compound  method  remark  frequency per pathway of exchange descent at the step edge at 25 °C [s⁻¹]  frequency per pathway of exchange descent at the step edge at 100 °C [s⁻¹]  frequency per pathway of exchange descent at the step edge at 250 °C [s⁻¹]  frequency per pathway of exchange descent at the step edge at 400 °C [s⁻¹]
isolated Al(ads) at step B (triangular microfacet) of Cu(111)  transition-state theory on PBEsol with r2SCAN+rVV10's prefactor  the same calculation in r2SCAN+rVV10 missed its lab check on barriers; the adatom is metastable, as it's lower once it enters or rearranges the surface; the prefactor is assumed, and may be tenfold off; only a scale, as the barrier is under 3 kT  2.1e+11  3.5e+11  6.2e+11  8.6e+11